Calculated properties

Within PBEsol, a (11-22)-oriented surface of Zr5Sn3C (P6_3/mcm, #193) is found to have a work function Φ of 3.8 eV.
Within r2SCAN+U, Ruddlesden-Popper strontium orthotitanate (I4/mmm, #139) is found to have a density of 5.00 g/cm³ and a decomposition energy ΔEd (compound minus competing phases) of -11 meV atom⁻¹. In experiments on it, the density is 4.7 g/cm³.
A (01-18)-oriented surface of Fe4CoIn2 (R-3m, #166) was studied in r2SCAN, where its surface energy per unit area equals 1.4 J/m².
neodymium aluminate perovskite (R-3c, #167) was studied in r2SCAN, where its density equals 6.87 g/cm³ and its decomposition energy ΔEd (compound minus competing phases) equals -74 meV atom⁻¹. Experiment gives it a density of 7030 kg/m³, or 7.03 g/cm³.